We ran r2SCAN+rVV10 on a metal-ferroelectric-metal stack of (001)-oriented P4mm PbZr0.5Ti0.5O3 and Ir(001) electrodes at zero bias (16 cation planes thick, ending in (Zr,Ti)O2 below and PbO above, ordered alloy, fcc Ir strained to fit the film, abrupt single-domain model, polarized away from the top interface, at the interface that the polarization points away from) (remark: not checked against measurements) and found that its areal density of O(film)–Ir(electrode) contacts is 6.3 per nm², its shortest distance from a film oxygen atom to an electrode iridium atom is 1.92 angstrom, its average O(film)–Ir(electrode) bond length is 1.98 angstrom, its areal density of Pb(film)–Ir(electrode) contacts is 6.3 per nm², its shortest distance from a film lead atom to an electrode iridium atom is 2.70 angstrom and its average Pb(film)–Ir(electrode) bond length is 2.70 angstrom.